r2SCAN+D4, averaged at 300 K gives monoclinic CuSe2Cl [P21/c] an average hole effective mass of 1.67 m0.

HSE06 gives GeS2 [P42/nmc] a calculated band gap of 2.26 eV. In experiments on GeS2 (phase not stated), the band gap is 3.4 eV.

HSE06 predicts that triclinic Tc4O11F6 [P-1] has a calculated smallest direct gap of 3.14 eV.

r2SCAN+rVV10 with independent particles and HSE06's gap, where absorption reaches 1 per μm predicts that tetragonal Cs2TeI4 [P4/mmm] (gap: HSE06, wavelength: 589, thickness: 500) (remark: by direct transitions alone, 1.29 eV above the indirect gap) has a threshold energy hν for an absorption coefficient of 1 per micron of 3.25 eV.